DFT results

r²SCAN gives tetragonal KBaNbO4 in P4/nmm a density of 5.01 g/cm³ and an energy above the convex hull of competing phases of 11 meV/atom.

GGA-PBEsol gives trigonal TlInTe in P-3m1 a volume per atom of 32 Å^3/atom.

HSE gives monoclinic Cs2Si2Te5 in C2/c a computed smallest direct gap of 2.30 eV.

HSE predicts that tetragonal TlPb2Ta3O10 in P4/mmm has a volume per atom of 15 Å^3/atom.